Task: estimate the r²SCAN result for near-interfacial V_O in an amorphous SiO2/InGaZnO4 bilayer, both layers amorphous (2.2 Å from interface 2 on the amorphous InGaZnO4 side) (remark: one site in one model; a metastable level in HSE06; the glass itself may hold the carrier; the same calculation in HSE06 missed its lab check).
Answer: E_t − E_v (+1/0), a-InGaZnO4 1.17 eV

Task: estimate the TASK result for interstitial O near the interface of amorphous Al2O3 on amorphous InGaZnO4 (0.5 Å into the amorphous InGaZnO4 from interface 1, bonded to 1 O at charge +2, bonded to 2 Ga + 1 Zn at charge -2) (remark: one site in one model; a metastable level in HSE06; the glass itself may hold the carrier; includes a wider rearrangement of the stack; the defect moves or rebonds away from this site; the same calculation in HSE06 missed its lab check).
Answer: E_t − E_v (0/-1), a-InGaZnO4 0.46 eV